DFT results

Crystal  Space group  System  Theory  Remark  Result
Fe2BiTiO6  #146  -  PET-OMat-S (machine-learned potential)  -  bulk modulus B 139 GPa
GeSi5C6  P3m1  on the lattice of SnSi5C6  GFN1-xTB (tight binding)  -  bulk modulus B 188 GPa
MnSe  Pmc21  -3% uniaxial strain along [100]  GGA-PBE  -  net magnetic moment μ 0.00 μB/atom
wurtzite Si$_{0.5}$Ge$_{0.5}$  P6$_{3}$mc, hexagonal  +2.4% biaxial strain in the (11-20) plane, other dimensions held  Tersoff (force field)  -  strain-induced change in total energy 15.38 meV/atom; mean biaxial stress (tension positive) 4.578 GPa
SrSnZr$_{2}$O$_{6}$  P4/mmm, tetragonal  -  GGA-PBE  -  elastic constant C$_{33}$ 303.7 GPa; elastic constant C$_{44}$ 61.25 GPa; Poisson's ratio from the Hill-averaged bulk and shear moduli 0.283; longitudinal acoustic velocity (polycrystalline average) 6.850 km/s; polycrystalline transverse sound velocity 3.769 km/s; Debye temperature derived from elastic moduli 512.4 K
FeNi$_{2}$Sn$_{3}$  Cmmm, orthorhombic  -  GGA-PBEsol  -  ΔH$_{f}$ -0.20 eV per atom
La$_{2}$AlLuO$_{6}$  Pm, monoclinic  -  r2SCAN meta-GGA  doubtful  hole eff. mass (directional harmonic avg.) 2.671 m_e
PtSSe  P$\bar{1}$, triclinic  -  r²SCAN+rVV10  -  electronic DOS in a window of about ±0.4 eV centered on the Fermi energy 0.148 states/eV per atom
HfS2  -  sheet  GGA-PBE  -  conduction band minimum below the vacuum level 5.11 eV
MoPb2  P6222  -  DFT-LDA  -  cell volume per atom 21.0 Å³/atom
ZrPtS$_{4}$  P2/m, monoclinic  -1% biaxial strain in the (100) plane  GW (G0W0 from PBE)  -  calculated smallest valence-to-conduction band gap at the same k-point 1.320 eV
Pt7Li  Fm-3m  on the lattice of Pt7Cu  GFN1-xTB (tight binding)  -  bulk modulus B 131 GPa